compound; system; functional; remark; sum of the two in-plane components of the infrared intensity per cell [km/mol]
Si(100)-(2×1) with coadsorbed OH and H (one pair per dimer, all OH along one edge of the dimer row); "band of the antisymmetric C-H stretch of CH3 bonded to N (the lower in wavenumber of 2 such; 4 modes per cell) at the reacting site after the step O-H* + Hf(NEtMe)4 → O-Hf(NEtMe)3* + HNEtMe, 1.2 nm² cell"; GGA-PBEsol; "not checked against measurements; the product may have lower forms; rough, from few k-points"; 150